formula, space group, functional, compression modulus [GPa]
Al2 O5 Rb4, P2_1/c, r2SCAN, 48